{"compound": "Pt3Pd", "space_group": "Pm-3m", "system": "on the lattice of Pt3Ag", "method": "DFT (PBEsol)", "remark": "doubtful", "average Fermi velocity [10⁵ m/s]": 2.832}
{"compound": "AgZn3", "space_group": "I4/mmm", "method": "optB86b-vdW", "remark": "doubtful", "average Fermi velocity [10⁵ m/s]": 9.991}
{"compound": "CrB-type SiZr", "method": "r²SCAN+SOC", "remark": "doubtful", "average Fermi velocity [10⁵ m/s]": 4.955}
{"compound": "ScZrRuCu", "space_group": "P4mm", "method": "hybrid DFT (HSE06)", "remark": "doubtful", "average Fermi velocity [10⁵ m/s]": 5.066}
{"compound": "Ga", "space_group": "Cmcm", "system": "pressure: 12 GPa", "method": "WC", "remark": "doubtful", "average Fermi velocity [10⁵ m/s]": 15.55}
{"compound": "NiAs-type SeTi", "space_group": "P6_3/mmc", "system": "+2% (11-20) biaxial strain, out-of-plane dimension fixed", "method": "r²SCAN+rVV10", "remark": "doubtful", "average Fermi velocity [10⁵ m/s]": 2.383}
{"compound": "Ag3In", "space_group": "Pmm2", "method": "hybrid DFT (HSE06)", "remark": "doubtful: the cells may differ in a second way, such as a distortion that only some of them made, so their differences needn't come from the stated change", "average Fermi velocity [10⁵ m/s]": 10.67}
{"compound": "Ag3Cd", "space_group": "P-6m2", "method": "LDA+SOC", "remark": "doubtful", "average Fermi velocity [10⁵ m/s]": 11.61}
{"compound": "LaS2Sc", "space_group": "R3m", "method": "hybrid DFT (HSE06)", "remark": "doubtful", "average Fermi velocity [10⁵ m/s]": 3.819}
{"compound": "Au2TiAl", "space_group": "P4/mmm", "method": "optB86b-vdW", "remark": "doubtful", "average Fermi velocity [10⁵ m/s]": 4.643}
{"compound": "InSnSb", "space_group": "P3m1", "system": "-0.75% uniaxial strain along [0001]", "method": "WC", "remark": "doubtful", "average Fermi velocity [10⁵ m/s]": 8.290}
{"compound": "orthorhombic IrV", "method": "DFT (PBEsol)", "average Fermi velocity [10⁵ m/s]": 2.810}